First-principles data

r²SCAN+rVV10 predicts that polar orthorhombic HfO2 (space group 29) with a cation-site Sn fraction of 6.25% (epitaxial constraint: polar phase (111), biaxial strain -2%, orientation of lowest energy for this phase, 1 SQS, Hf30Sn2O64) has a Q_Bader(Sn), mean of 2.62 e, a Q_Bader(Hf), mean of 2.73 e and a Q_Bader(O), mean of -1.36 e.
ωB97X-D3(BJ) predicts that the abstraction SiCl(CH3)3(g) + CH3(g) → Si(CH3)3(g) + CH3Cl(g) has a new C–Cl bond length in the second product of 1.77 angstrom, a BO_Mayer(C–Cl) of the new bond in product 2 of 0.97 and a q(C) (Hirshfeld, second product) of -0.08 e.
r²SCAN+rVV10 gives monoclinic (P21/c) Hf0.5Zr0.5O2 with Al on 6.25% of the cation sites and Ta on 6.25% of the cation sites (clamped to the polar phase's (001) plane at 0% biaxial strain, in its own lowest orientation, one quasi-random Hf14Zr14Al2Ta2O64 cell) a density ρ of 7.963 g/cm^3 and an effective IR-active phonon frequency of 342 cm-1.
r2SCAN predicts that the W (bcc) grain boundary (Σ3, twist, (110) plane) with Si solute (substituted for W where the boundary is most open, one solute atom per 0.85 nm² of grain boundary) (remark: this method missed its lab check) has a solute segregation energy, referenced to a substitutional site in bulk W (negative values favour segregation) of 0.09 eV.
HSE06 (partly with r²SCAN force constants) + T-matrix gives the Si(i) defect in AlN (charge state +2) (remark: not checked against measurements; the defect's scattering is probably a little low; a charged defect's resonance can depend on the cell's size; rough, as a distortion around the defect is nearly unstable) a f_res,min from the phonon scattering phase shifts, sharp or broad resonance of 2.1 THz.
HSE06 gives the Re(Ga) defect in beta-Ga2O3 (on Ga bonded to 6 O at 2.00 Å on average, magnetization 0 μB per cell at charge +4 and 1 μB per cell at charge +3, not the lowest-energy form at charge +4) (remark: such values missed their lab check) a ΔE_rel at q = +4, initial geometry q = +3 of 1.03 eV, a dimensionless Huang–Rhys coupling constant S for the defect relaxing in charge state +4 from its charge +3 geometry of 29, an effective harmonic phonon energy of the q = +4 potential energy curve in the +4/+3 configuration coordinate diagram of 29 meV, a ΔE_rel at q = +3, initial geometry q = +4 of 1.18 eV, a dimensionless Huang–Rhys coupling constant S for the defect relaxing in charge state +3 from its charge +4 geometry of 31 and an effective harmonic phonon energy of the q = +3 potential energy curve in the +4/+3 configuration coordinate diagram of 32 meV.
ωB97M-V/C-PCM//B3LYP-D4 gives acid hydrolysis of the Sc–N bond in the ScN cluster model ScCl2(H2O)-NHSc(OH)2(H2O) by aqueous H3O⁺ (3 additional explicit water molecules, 1 M etchant, hydrolysis) (remark: this method missed its lab check; includes the metal's uptake of water; the metal may hold too few waters; forms with a further bridge, which can be much lower, were left out) a free energy of the pre-reaction complex with respect to the isolated reactants at 25 °C of -173.7 kJ/mol, a Gibbs energy of the transition state relative to the separated reactants (Sc-N breaks and 2 H transfers, 25 °C) of -101.3 kJ/mol and a ΔGPC relative to isolated reactants (T = 25 °C) of -213.1 kJ/mol.
TASK gives N replacing O near the interface of an amorphous Al2O3 layer on amorphous InGaZnO4 (site with 2 In and 2 Zn neighbors in amorphous InGaZnO4, 1.8 Å away from interface 2) (remark: one site in one model; includes a wider rearrangement of the stack; not converged with the cell's size; the same calculation in HSE06 missed its lab check) an effective correlation energy U for defect charge q = +1 of -0.32 eV.